Within PBEsol, CaPtAgGe2 [I-4m2] is found to have an enthalpy of formation of -0.53 eV per atom. Within SCAN, Sn6SiO8 [F-43m] (remark: doubtful: it includes the strain energy of another functional's geometry) is found to have an enthalpy of formation of -1.69 eV per atom. Within RPA@PBEsol, cubic ZrCo₂Sc [Fm3̄m, no. 225] (remark: doubtful: it includes the strain energy of another functional's geometry) is found to have an enthalpy of formation of -0.32 eV per atom. Within HSE06, tetragonal ZnCu₂GeSe₄ [I4̄, no. 82] is found to have an enthalpy of formation of -0.50 eV per atom. Within HSE06+D3(BJ), monoclinic PoTeSe₄ [C2, no. 5] is found to have an enthalpy of formation of -0.03 eV per atom. RuNi8 [I4/mmm] was studied in PBEsol, where its enthalpy of formation equals 0.05 eV per atom. Within r2SCAN, ScZr4 [I4/m] is found to have an enthalpy of formation of 0.04 eV per atom. Within SCAN, tetragonal ordered Sc₀.₅In₀.₅N [P4mm, no. 99] (remark: doubtful: it includes the strain energy of another functional's geometry) is found to have an enthalpy of formation of -1.03 eV per atom. orthorhombic Sn₂CSi₅ [Cmm2, no. 35] was studied in PET-OMAD-S (machine-learned potential), where its enthalpy of formation equals 0.31 eV per atom. Hf4AuN2S [P-6m2] was studied in PET-OMat-S (machine-learned potential), where its enthalpy of formation equals -1.36 eV per atom. rhombohedral Zn₃CaSeTe₃ [R3m, no. 160] was studied in PBEsol+D3(BJ) (remark: doubtful: it includes the strain energy of another functional's geometry), where its enthalpy of formation equals -0.61 eV per atom. Ba4SbAs [P4/mmm] was studied in PET-OMat-S (machine-learned potential), where its enthalpy of formation equals -0.86 eV per atom.